In experiments on In1 P1 (zincblende, F-43m), the electron affinity is 4.5 eV (298 K). We ran PBEsol on the (001) In1 P1 surface (space group P4₂/mnm, #136) (6.2 Å thick film) and found that its EA is 4.6 eV. We ran rVV10 on an atomically thin sheet of Cl1 Hg1 Te1 (space group P1̄, #2) (layer number N = 1) and found that its VBM depth below vacuum is 5.5 eV. When the (100) surface of Pb4CdS3Se2 (space group I4mm) (6.3 Å film) is calculated with TPSS (remark: doubtful: it includes the strain energy of another functional's geometry), the specific surface energy is 0.5 J/m2. When Te_V in palmierite-type Sr₃V₂O₈ (1 out of 4) is calculated with r2SCAN, the a-axis lattice constant is 5.764 angstrom, the lattice constant c is 19.90 angstrom, the average bond length at the dopant site (4 nearest neighbors) is 1.886 angstrom and the ΔV/V (per-atom volumes) is 4.454 %. When the (110) surface of HfZr4C4N (space group I4/mmm) (7.0 Å film) is calculated with HSEsol, the DOS near EF (about ±0.2 eV) is 0.154 states/eV per atom. We ran HSE12s on an atomically thin sheet of Br1 I1 Nb1 Se2 (space group P1̄, #2) (2L) and found that its VBM depth below vacuum is 5.8 eV. When the (101) Co5 Fe1 surface (space group P4/mmm, #123) (14.3 Å thick film) is calculated with r2SCAN, the DOS near EF (about ±0.2 eV) is 0.716 states/eV per atom, the near-EF spin polarization is -62.69 % and the largest local magnetic moment (spin contribution) is 3.038 μB. We ran r2SCAN on C_P in Co1 P1 Ta4 (space group P4/mcc, #124) (1 out of 4) and found that its a-axis lattice constant is 6.049 angstrom, its lattice constant c is 4.968 angstrom, its average bond length at the dopant site (10 nearest neighbors) is 2.531 angstrom and its ΔV/V (per-atom volumes) is -1.945 %. When the (010) Al3 Ir1 surface (space group Pnma, #62) (11.5 Å thick film) is calculated with LDA, the DOS near EF (about ±0.2 eV) is 0.341 states/eV per atom. When Si_N (site 3 of 3) in alpha-P₃N₅ (space group C2/c, #15) (1 out of 30) is calculated with LDA, the M_tot per cell is 1 μB and the largest local magnetic moment (spin contribution) is 0.242 μB. We ran r2SCAN on Ta2Ir2Au (space group P4/mbm) and found that its DOS near EF (about ±0.4 eV) is 0.557 states/eV per atom. We ran PBEsol on S substituting for O (site 4 of 9) in YZr4O9 (space group P1) (5.56% S) (remark: doubtful: the average over energy may be far from the value at the Fermi level itself, and can even change the other way) and found that its DOS near EF (about ±0.4 eV) is 0.286 states/eV per atom. We ran r2SCAN+D3(BJ)-ATM on Cd substituting for Ga in Rh7Ga (space group Fm-3m) (1 in 4) and found that its energy of substitution is 1.5 eV. We ran HSE06 on Be_Te in γ-TeO₂ (1 out of 8) and found that its energy of substitution is -2.0 eV. When Au1 I6 Tl1 (space group C2/m, #12) is calculated with MACE-MPA-0 (machine-learned potential), the isotropic shear modulus μ (Hill approximation) is 3.21 GPa, the aggregate Young's modulus Y (VRH) is 8.42 GPa, the Poisson's ratio νH in the Hill approximation is 0.310, the aggregate compressional wave velocity VP is 1.502 km s⁻¹, the S-wave velocity of the polycrystalline material is 0.789 km s⁻¹ and the Debye temperature from elastic wave velocities is 72.92 K. We ran PBEsol on Pb4 S4 Se1 Sn4 Te3 (space group Cm, #8) and found that its volume is 28 Å³ per atom. We ran r2SCAN+D3(BJ)-ATM on Nb3S4 (space group P63/m) and found that its DOS near EF (about ±0.4 eV) is 0.404 states/eV per atom. We ran LDA on Si substituting for Ga (4-fold site) in SrRh2Ga2 (space group Cmme) (1 in 12) (remark: doubtful: it includes the strain energy of another functional's geometry) and found that its energy of substitution is -0.4 eV. When Ga2 Mg1 S2 Te2 (space group P1, #1) is calculated with PBEsol, the S-wave velocity of the polycrystalline material is 1.993 km s⁻¹ and the Debye temperature from elastic wave velocities is 221.5 K. When a neutral Zr vacancy in Zr2PtNi3Si4 (space group P-4m2) (40-atom cell, from the pure elements) is calculated with HSE06 (remark: doubtful: it includes the strain energy of another functional's geometry), the formation enthalpy is 4.2 eV. When the (101̄0) Si1 Ti2 surface (space group P6̄2m, #189) (11.8 Å thick film) is calculated with GAM, the theoretical energy gap is 0.0 eV. When a (101) thin film of Fe3 Pd1 Pt2 (~10 Å thick ({301} of the parent tetragonal lattice), outermost Pt replaced by Ag) is calculated with PBEsol+DMFT, the theoretical energy gap is 0.0 eV. We ran MS0 on Li2RaGeSe4 (space group I-42m) and found that its directionally averaged hole effective mass (harmonic mean) is 0.879 mₑ. When an atomically thin sheet of S10 Ti2 Zr3 (space group C2/m, #12) (layer number N = 1) is calculated with HISS, the theoretical smallest valence-to-conduction band gap at the same k-point is 1.863 eV and the directionally averaged hole effective mass (harmonic mean) is 0.269 mₑ. We ran r2SCAN on the (010) surface of IrPdSi2 (space group Pmc21) (12.1 Å film) and found that its specific surface energy is 2.0 J/m2. We ran PBEsol on Clᵢ[0] in Cl5 Co1 La4 (space group C2/m, #12) (30 atoms/cell) and found that its theoretical HOMO-LUMO energy gap ΔEHL is 0.000 eV. When the (112̄0) Ba1 La1 Pd2 Sb2 surface (space group P3̄m1, #164) (4.6 Å thick film) is calculated with HSE06 (remark: doubtful: it includes the strain energy of another functional's geometry), the specific surface energy is 0.9 J/m2. When P_C (site 2 of 2) in C1 Nb1 Ti1 (space group R3m, #160) (1 out of 8) is calculated with r2SCAN, the DOS near EF (about ±0.4 eV) is 0.600 states/eV per atom. We ran r2SCAN on a (0001) thin film of Ba (with a thickness of about 14 Å) and found that its E_vac − EF is 2.4 eV. We ran MS-PBEl on the (001) C3 Mg2 surface (space group Pnnm, #58) (5.6 Å thick film) and found that its theoretical energy gap is 1.0 eV. When Zn_In in Ag3 Au1 In1 (space group R3m, #160) (1 out of 7) is calculated with BEEF-vdW (remark: doubtful: it includes the strain energy of another functional's geometry), the energy of substitution is -0.2 eV. We ran r2SCAN on Ca_Ta (site 2 of 2) in O11 Sr1 Ta4 (space group P6₃22, #182) (1 out of 8) and found that its M_tot per cell is 3 μB and its largest local magnetic moment (spin contribution) is 0.505 μB.